- PbSnCa4O8 (P2/m): PBE conduction-band effective mass 0.43 mₑ
- TaBiBa2O6 (Pmm2): mBJ conduction-band effective mass 1.44 mₑ
- C5Si (P3m1): non-SCC DFTB+LJ (tight binding) conduction-band effective mass 0.57 mₑ
- SnGeSi2O8 (Pmmm), shear strain of +2.25% between the [100] and [001] directions: PBE conduction-band effective mass 0.28 mₑ